First-principles data

| Crystal | Space group | experiment | Functional | Result |
|---|---|---|---|---|
| RhBO3 | No. 176 | - | HSE06 | theoretical smallest direct gap 2.95 eV |
| cotunnite-type CaF2 | - | CaF2 (fluorite, Fm-3m): band gap = 12.2 eV (low temperature) | HSE06 | theoretical band-gap energy 10.02 eV |